Computed values

With optB88-vdW//rev-vdW-DF2, we obtain for the step in which adsorbed RuOF4 and adsorbed B react to give adsorbed RuOF3 and adsorbed BF on Ru(0001) (remark: the same calculation in rev-vdW-DF2 missed its lab check; a lower path, on which other bonds change too, may exist) an activation barrier from the separately adsorbed reactants of 1.00 eV.